Calculated properties

Sn2GeSb6S3Te9 in Cm by rVV10 → energy of mixing from GeSb2STe3 and SnSb2STe3 in the R3m structure -0.010 meV/atom
SnGe2Sb6S3Te9 in Cm, monoclinic by rVV10 → energy of mixing from GeSb2STe3 and SnSb2STe3 in the R3m structure 0.020 meV/atom